First-principles data

HSE06 gives As(Ga)-Sn(Ga) in GaAs (charge 0, spin 1/2, about Cs symmetry, nucleus: As with 3 Ga at 2.43 to 2.45 Å and 1 As at 2.51 Å, 2.51 Å from the atom with the most spin, mean of 2 alike) (remark: the isotropic part lacks core polarization; in a test radical the isotropic part was over 25% off the all-electron value) a Fermi contact hyperfine constant of ⁷⁵As of 111 MHz and an axial hyperfine interaction parameter b for ⁷⁵As (where A∥ = a + 2b) of 32.2 MHz.
HSE06 predicts that As(N)-Fe(Ga) in GaN (charge +2, spin 5/2, about Cs symmetry, nucleus: As with 1 Fe at 2.32 Å and 3 Ga at 2.35 to 2.42 Å, part of the defect, 2.32 Å from the atom with the most spin) (remark: a state with opposed spins is lower; not HSE06's ground state; the isotropic part lacks core polarization; in a test radical the isotropic part was over 25% off the all-electron value) has a Fermi contact hyperfine constant of ⁷⁵As of 7.11 MHz and an axial hyperfine interaction parameter b for ⁷⁵As (where A∥ = a + 2b) of 41.1 MHz.
DD-PBE0 on HSE06 geometries gives As(Si)-Cl(C) in 4H-SiC (space group P6₃mc) (4H polytype, charge +1, spin 1/2, on the hexagonal site of C and the hexagonal site of Si, about Cs symmetry, nucleus: As with 3 C at 1.91 Å and 3 Si at 2.51 Å, part of the defect, 4.23 Å from the atom with the most spin) (remark: rough, as it's sensitive to the k-mesh; the isotropic part lacks core polarization) a Fermi contact hyperfine constant of ⁷⁵As of 9.34 MHz and an axial hyperfine interaction parameter b for ⁷⁵As (where A∥ = a + 2b) of 0.15 MHz.